Calculated properties

When Ir replacing Hf in m-HfO2 (net spin 1 μB at charge 0 and 0 μB at charge -1) is calculated with HISS (remark: the host also self-traps holes; such values missed their lab check), the PL band width W(0 K) for hole capture by the -1 state is 0.53 eV.